Calculated properties

compound  space group  case  method  isotropic ¹³C hyperfine coupling a [MHz]  axial ¹³C hyperfine coupling b (A∥ = a + 2b) [MHz]  net spin on the atom (in its Voronoi cell) [electrons]
4H-CSi  P63mc, hexagonal  Y substitutional on Si, 4H polytype, charge 0, spin 1/2, on the quasi-cubic site of Si, about Cs symmetry, nucleus: C with 3 Si at 1.81 to 1.83 Å and 1 Y at 2.20 Å, 3.77 Å from the atom with the most spin, mean of 2 alike  DD-PBE0 on HSE06 geometries  2.90  4.91  0.049